Computed values

We ran r²SCAN-L on Hf3ZrN (space group Pm-3m) and found that its D(E) averaged from about 0.4 eV below to about 0.4 eV above EF is 0.868 states/eV per atom.
We ran PET-MAD-S 1.6 (machine-learned potential) on Ga2 S3 Se2 (space group Cm, no. 8) and found that its Hill-averaged shear modulus GH is 22.76 GPa, its VRH-averaged elastic modulus E is 52.02 GPa, its highest Gamma-point phonon wavenumber of the calculated cell is 386.6 cm⁻¹, its Hill-averaged Poisson ratio is 0.143, its polycrystalline longitudinal elastic wave velocity vl is 3.683 km/s and its polycrystalline shear wave velocity is 2.378 km/s.
When the (010) surface of Zn3Se2Te (space group Cc) (12.3 Å film) is calculated with HSE12, the ionisation energy is 6.2 eV.
When Pt1 Se3 Ta1 Te1 (space group Cm, no. 8) is calculated with rev-vdW-DF2, the D(E) averaged from about 0.2 eV below to about 0.2 eV above EF is 0.556 states/eV per atom.
We ran PET-MAD-S 1.6 (machine-learned potential) on a neutral Ga monovacancy (V(Ga)) (site 3 of 5) in As2 Ga5 In1 P4 (space group Pm, no. 6) (supercell size: 24 atoms, reference: pure elements) and found that its defect formation enthalpy ΔHf is 3.0 eV.
We ran r2SCAN meta-GGA on Cd at the Al position (Cd(Al)) (12-fold site) in Al5 Rh1 Y1 (space group P4/mmm, no. 123) (with 2.5% cadmium) (remark: doubtful: the k-mesh, or the interpolation on it, may be too coarse) and found that its average of the 12 shortest interatomic distances from the doping site is 3.036 Å.
We ran r²SCAN+SOC on Re at the W position (Re(W)) in β-WB (1 in every 14 substituted) and found that its D(E) averaged from about 0.4 eV below to about 0.4 eV above EF is 0.363 states/eV per atom.
When Bi1 Ca1 Rh1(110) (space group Pnma, no. 62) (7.9-Å-thick slab) is calculated with r2SCAN meta-GGA, the D(E) averaged from about 0.2 eV below to about 0.2 eV above EF is 0.745 states/eV per atom.
We ran r²SCAN+SOC on In10Sn4Bi (space group I4/m) (remark: doubtful: it includes the strain energy of another functional's geometry) and found that its formation energy from the elements is 0.1 eV per atom.
We ran r2SCAN meta-GGA on Cr2 Ga4 Sc1 (space group I4/mmm, no. 139) and found that its atomic volume is 15 Å³ per atom.
We ran HSE06 hybrid DFT on the (010) surface of TlHClBr (space group Cm) (12.5 Å film) and found that its electron affinity (EA) is 2.2 eV.
When a neutral Ca monovacancy (V(Ca)) (next to 10 Ca and 2 Mg) in Ca5 Mg1 (space group P-62m, no. 189) (36-atom supercell, Mg-rich conditions) is calculated with OFR2 (remark: doubtful: it includes the strain energy of another functional's geometry), the defect formation enthalpy ΔHf is 1.1 eV.
When Ag1 Cu2 Hf2 Pd1 (space group I4/mmm, no. 139) is calculated with MACE-MPA-0 (machine-learned potential), the polycrystalline shear wave velocity is 2.097 km/s and the θD from the mean sound velocity is 274.2 K.
We ran DFT (PBEsol) on Fe1 Ni5 Pt1 (space group Imm2, no. 44) and found that its ρ is 11.44 g cm⁻³, its average distance from each atom to its closest neighbor is 2.435 Å, its a is 2.555 Å, its lattice constant b is 3.493 Å, its c is 17.71 Å and its avg. distance from Ni to its 12 NNs is 2.500 Å.
When Ru1 Zr5 (space group P4/mmm, no. 123) is calculated with r²SCAN+SOC, the D(E) averaged from about 0.4 eV below to about 0.4 eV above EF is 1.063 states/eV per atom.
When Mo2 S3 Te1 (space group C2/m, no. 12) is calculated with HSE06+D3, the average interlayer spacing is 6.581 Å.